First-principles data

Within DFT (r2SCAN), In<sub>i</sub> diffusion in niobium(III) nitride (NbN) (space group P-6m2) is found to have a q<sub>Bader</sub>(In) at the transition state of 0.76 e, a magnetic moment of In at the transition state of 0 μ_B, a relaxation volume at the saddle point of 29.8 Å^3, a nearest indium-nitrogen distance at the transition state of 1.95 Å and a nearest indium-niobium distance at the transition state of 2.34 Å.

Within r²SCAN on r²SCAN+rVV10 geometries, an In atom (bonded to 3 C, and to N of the surface) of intact adsorbed InMe3 on pristine GaN (10-10) facet (θ = 1.01 nm⁻²) (remark: at best metastable, as a reacted form is lower) is found to have a ground-state Bader charge of In of 1.26 e, a final-state Bader charge of In, including the core-hole charge of 1.59 e and a Bader electrons gained by the adsorbate upon core-hole creation (overestimates the charge transfer) of 0.25.